Computed values

HSE06 on r2SCAN geometries gives an O atom (bonded to 2 Ga and 1 Zn; 3.74 Å from the defect) at interstitial H (charge +1; as a hydroxyl; nearest metals Ga at 2.4 Å, Ga at 2.4 Å, Ga at 2.6 Å, Ga at 2.9 Å and Ga at 2.9 Å) in amorphous Ga-Zn oxide (Ga:Zn = 2:1) (remark: such values missed their lab check; a learned potential made the glass; includes a lasting rearrangement of the glass) a quadrupole coupling C_Q of ¹⁷O of 4.40 MHz. HSE06 on r2SCAN geometries gives an O atom (bonded to 1 In, 1 Ga and 2 Zn; 3.05 Å from the defect) at an O vacancy (charge +2; the missing O was bonded to 1 In, 2 Ga and 1 Zn; nearest metals In at 2.0 Å, Ga at 2.3 Å, Zn at 2.4 Å, Ga at 2.4 Å and In at 2.7 Å) in amorphous In-Ga-Zn oxide (In:Ga:Zn = 1:3:2) (remark: such values missed their lab check; a learned potential made the glass; includes a lasting rearrangement of the glass) a quadrupole coupling C_Q of ¹⁷O of 3.18 MHz. r2SCAN meta-GGA gives an O atom (bonded to 3 Ga; 2.25 Å from the defect) at an O vacancy (charge 0; the missing O was bonded to 3 Ga; nearest metals Ga at 1.6 Å, Ga at 1.7 Å, Ga at 2.3 Å, Ga at 3.2 Å and Ga at 3.3 Å) in amorphous Ga-Zn-O with Ga:Zn = 5:1 (remark: such values missed their lab check; a learned potential made the glass; includes a lasting rearrangement of the glass; the sign means little, as η is near 1) a quadrupole coupling C_Q of ¹⁷O of 5.39 MHz and a field-gradient asymmetry η of 0.98. HSE06 on r2SCAN geometries predicts that an O atom (bonded to 2 Ga and 1 Zn; to 3 Ga without the defect; 1.59 Å from the defect) at an O vacancy (charge +2; the missing O was bonded to 1 Ga and 2 Zn; nearest metals Zn at 2.0 Å, Ga at 2.0 Å, Zn at 2.2 Å, Ga at 3.2 Å and Zn at 3.2 Å) in amorphous Ga-Zn oxide (Ga:Zn = 1:2) (remark: such values missed their lab check; a learned potential made the glass; includes a lasting rearrangement of the glass) has a quadrupole coupling C_Q of ¹⁷O of 6.16 MHz. LAK on r2SCAN geometries gives an O atom (bonded to 1 In and 2 Ga; 2.70 Å from the defect) at interstitial H (charge +1; as a hydroxyl; nearest metals Ga at 2.4 Å, Ga at 2.5 Å, Ga at 2.7 Å, Ga at 2.7 Å and In at 3.5 Å) in amorphous In-Ga-O with In:Ga = 1:5 (remark: such values missed their lab check; a learned potential made the glass; includes a lasting rearrangement of the glass) a quadrupole coupling C_Q of ¹⁷O of 4.59 MHz. LAK on r2SCAN geometries gives an O atom (bonded to 1 In and 3 Zn; 2.61 Å from the defect) at an O vacancy holding one H (charge -1; as H on metal; the missing O was bonded to 1 In and 2 Zn; nearest metals Zn at 1.2 Å, In at 1.8 Å, Zn at 2.0 Å, Zn at 3.2 Å and Zn at 3.3 Å) in a-InGaZnO (In:Ga:Zn = 2:1:3) (remark: such values missed their lab check; a learned potential made the glass; it may ionize in a larger cell; metals trap two of the electrons, and in HSE06 such forms are almost never as stable as charge +1) a quadrupole coupling C_Q of ¹⁷O of -2.58 MHz. LAK on r2SCAN geometries predicts that an O atom (bonded to 2 In, 1 Ga and 2 Zn at 1.97 to 2.62 Å) in amorphous In-Ga-Zn oxide (In:Ga:Zn = 3:2:1) (defect-free, quenched sample 6) (remark: such values missed their lab check; a learned potential made the glass) has a quadrupole coupling C_Q of ¹⁷O of 2.64 MHz. HSE06 on r2SCAN geometries predicts that an O atom (bonded to 1 Ga and 3 Zn; 3.96 Å from the defect) at an O vacancy (charge +2; the missing O was bonded to 4 Zn; nearest metals Zn at 2.1 Å, Zn at 2.6 Å, Zn at 2.7 Å, Zn at 2.8 Å and Zn at 3.4 Å) in amorphous Ga-Zn-O with Ga:Zn = 1:5 (remark: such values missed their lab check; a learned potential made the glass) has a quadrupole coupling C_Q of ¹⁷O of 2.65 MHz. HSE06 on r2SCAN geometries predicts that an O atom (bonded to 3 In; 3.77 Å from the defect) at interstitial H (charge -1; as a hydroxyl; nearest metals In at 2.4 Å, In at 2.7 Å, In at 2.8 Å, Ga at 2.9 Å and In at 3.4 Å) in a-InGaZnO (In:Ga:Zn = 10:1:1) (remark: such values missed their lab check; a learned potential made the glass; the structure isn't a minimum in HSE06; it may ionize in a larger cell; metals trap two of the electrons, and in HSE06 such forms are almost never as stable as charge +1; includes a lasting rearrangement of the glass) has a quadrupole coupling C_Q of ¹⁷O of 4.49 MHz. HSE06 on r2SCAN geometries predicts that an O atom (bonded to 2 In and 2 Zn; 2.70 Å from the defect) at interstitial H (charge -1; as a hydroxyl; nearest metals Zn at 2.4 Å, In at 2.5 Å, Zn at 2.6 Å, In at 2.8 Å and In at 3.1 Å) in amorphous In-Zn-O with In:Zn = 2:1 (remark: such values missed their lab check; a learned potential made the glass; metals trap two of the electrons, and in HSE06 such forms are almost never as stable as charge +1; includes a lasting rearrangement of the glass) has a quadrupole coupling C_Q of ¹⁷O of 2.00 MHz. r2SCAN meta-GGA gives an O atom (bonded to 4 In; 2.79 Å from the defect) at interstitial H (charge +1; as a hydroxyl; nearest metals In at 2.4 Å, In at 2.4 Å, In at 2.8 Å, In at 2.9 Å and In at 2.9 Å) in amorphous In-Ga-O with In:Ga = 3:1 (remark: such values missed their lab check; a learned potential made the glass) a quadrupole coupling C_Q of ¹⁷O of -2.26 MHz and a field-gradient asymmetry η of 0.61. HSE06 on r2SCAN geometries predicts that an O atom (bonded to 1 In and 2 Ga; to 1 In and 3 Ga without the defect; 3.05 Å from the defect) at an O vacancy (charge +2; the missing O was bonded to 2 In and 1 Ga; nearest metals In at 2.2 Å, In at 2.3 Å, Ga at 2.8 Å, Ga at 3.3 Å and Ga at 3.5 Å) in amorphous In-Ga-O with In:Ga = 1:2 (remark: such values missed their lab check; a learned potential made the glass; includes a lasting rearrangement of the glass) has a quadrupole coupling C_Q of ¹⁷O of 4.60 MHz. LAK on r2SCAN geometries gives an O atom (neighbours Ga at 1.86 Å (which has 4 O), In at 2.07 Å (5 O), In at 2.08 Å (6 O); 2.48 Å from the defect) at interstitial H (charge -1; as H on metal; nearest metals In at 1.7 Å, Ga at 2.6 Å, In at 2.7 Å, Ga at 2.8 Å and Zn at 2.8 Å) in amorphous In-Ga-Zn oxide (In:Ga:Zn = 1:4:1) (remark: such values missed their lab check; a learned potential made the glass; usually not the lowest form at this charge) a quadrupole coupling C_Q of ¹⁷O of 5.45 MHz and a field-gradient asymmetry η of 0.47. LAK on r2SCAN geometries gives an O atom (neighbours In at 2.07 Å (which has 5 O), In at 2.15 Å (6 O), In at 2.18 Å (6 O); 2.62 Å from the defect) at an O vacancy holding one H (charge -1; as H on metal; the missing O was bonded to 4 In; nearest metals In at 1.7 Å, In at 2.4 Å, In at 2.4 Å, In at 2.8 Å and Zn at 3.4 Å) in amorphous In-Zn-O with In:Zn = 5:1 (remark: such values missed their lab check; a learned potential made the glass; metals trap two of the electrons, and in HSE06 such forms are almost never as stable as charge +1) a quadrupole coupling C_Q of ¹⁷O of 1.85 MHz and a field-gradient asymmetry η of 0.81. HSE06 on r2SCAN geometries predicts that an O atom (bonded to 3 Ga; 2.08 Å from the defect) at an O vacancy with one H 2.3 Å away (charge -1; as H on metal; the missing O was bonded to 3 Ga; the metals nearest to the vacant site are Ga at 1.0 Å, Ga at 1.7 Å, Ga at 3.0 Å, Ga at 3.5 Å and Ga at 3.6 Å) in amorphous Ga₂O₃ (remark: such values missed their lab check; a learned potential made the glass; metals trap two of the electrons; includes a lasting rearrangement of the glass) has a quadrupole coupling C_Q of ¹⁷O of 6.09 MHz. HSE06 on r2SCAN geometries gives an O atom (bonded to 4 In; 3.42 Å from the defect) at interstitial H (charge -1; as a hydroxyl; nearest metals In at 2.5 Å, In at 2.7 Å, In at 2.7 Å, In at 2.7 Å and In at 2.8 Å) in amorphous In-Ga-O with In:Ga = 2:1 (remark: such values missed their lab check; a learned potential made the glass; metals trap two of the electrons, and in HSE06 such forms are almost never as stable as charge +1; includes a lasting rearrangement of the glass) a quadrupole coupling C_Q of ¹⁷O of 2.48 MHz. r2SCAN meta-GGA gives an O atom (bonded to 4 Zn; 3.22 Å from the defect) at an O vacancy holding one H (charge +1; as H on metal; the missing O was bonded to 4 Zn; nearest metals Zn at 1.9 Å, Zn at 2.0 Å, Zn at 2.1 Å, Zn at 2.1 Å and Zn at 3.5 Å) in amorphous In-Zn-O with In:Zn = 1:5 (remark: such values missed their lab check; a learned potential made the glass) a quadrupole coupling C_Q of ¹⁷O of 1.36 MHz and a field-gradient asymmetry η of 0.84. LAK on r2SCAN geometries gives an O atom (bonded to 1 Ga and 2 Zn at 1.81 to 1.96 Å) in amorphous Ga-Zn-O with Ga:Zn = 1:1 (defect-free, quenched sample 3) (remark: such values missed their lab check; a learned potential made the glass) a quadrupole coupling C_Q of ¹⁷O of 4.60 MHz. LAK on r2SCAN geometries gives an O atom (bonded to 3 In and 1 Ga; 2.73 Å from the defect) at interstitial H (charge +1; as a hydroxyl; nearest metals In at 2.5 Å, In at 2.6 Å, In at 2.8 Å, In at 2.9 Å and Ga at 3.1 Å) in a-InGaZnO (In:Ga:Zn = 2:3:1) (remark: such values missed their lab check; a learned potential made the glass) a quadrupole coupling C_Q of ¹⁷O of 2.62 MHz. r2SCAN meta-GGA gives an O atom (bonded to 2 In and 1 Ga; 3.35 Å from the defect) at an O vacancy holding two H (charge 0; as two H on metals; the missing O was bonded to 1 In, 1 Ga and 1 Zn; nearest metals Ga at 1.7 Å, Zn at 2.0 Å, In at 2.6 Å, Zn at 3.0 Å and In at 3.6 Å) in amorphous InGaZnO4 of low density (5.24 g/cm³) (remark: such values missed their lab check; a learned potential made the glass; includes a lasting rearrangement of the glass) a quadrupole coupling C_Q of ¹⁷O of 4.50 MHz and a field-gradient asymmetry η of 0.59. HSE06 on r2SCAN geometries predicts that an O atom (bonded to 3 Ga; 2.43 Å from the defect) at interstitial H (charge +1; as a hydroxyl; nearest metals Ga at 2.5 Å, In at 2.6 Å, Ga at 2.6 Å, Ga at 2.7 Å and In at 2.8 Å) in amorphous In-Ga-O with In:Ga = 1:1 (remark: such values missed their lab check; a learned potential made the glass; includes a lasting rearrangement of the glass) has a quadrupole coupling C_Q of ¹⁷O of 6.39 MHz. r2SCAN meta-GGA predicts that an O atom (bonded to 2 In and 2 Zn; 3.01 Å from the defect) at an O vacancy (charge 0; the missing O was bonded to 1 In and 3 Zn; nearest metals Zn at 1.6 Å, Zn at 1.8 Å, Zn at 1.8 Å, In at 2.6 Å and Zn at 3.1 Å) in amorphous In-Zn-O with In:Zn = 1:3 (remark: such values missed their lab check; a learned potential made the glass; the sign means little, as η is near 1) has a quadrupole coupling C_Q of ¹⁷O of 1.26 MHz and a field-gradient asymmetry η of 0.99. HSE06 on r2SCAN geometries predicts that an O atom (bonded to 2 In, 1 Ga and 1 Zn; 2.82 Å from the defect) at interstitial H (charge -1; as a hydroxyl; nearest metals In at 2.6 Å, In at 2.7 Å, In at 2.8 Å, Zn at 3.2 Å and In at 3.2 Å) in a-InGaZnO (In:Ga:Zn = 4:1:1) (remark: such values missed their lab check; a learned potential made the glass; it may ionize in a larger cell; metals trap two of the electrons, and in HSE06 such forms are almost never as stable as charge +1) has a quadrupole coupling C_Q of ¹⁷O of 2.78 MHz. HSE06 on r2SCAN geometries predicts that an O atom (bonded to 2 In, 1 Ga and 1 Zn; 3.91 Å from the defect) at interstitial H (charge -1; as H on metal; nearest metals Zn at 1.7 Å, Zn at 1.7 Å, In at 3.2 Å, In at 3.2 Å and Zn at 3.5 Å) in a-InGaZnO (In:Ga:Zn = 2:1:2) (remark: such values missed their lab check; a learned potential made the glass; usually not the lowest form at this charge) has a quadrupole coupling C_Q of ¹⁷O of -3.83 MHz.